Calculated properties

According to r2SCAN, Co₂IO₆ (R3) has a computed VBM–CBM gap of 1.29 eV.
According to r²SCAN+rVV10, NaFe₄S₄ (P2/m) has a computed VBM–CBM gap of 0.00 eV.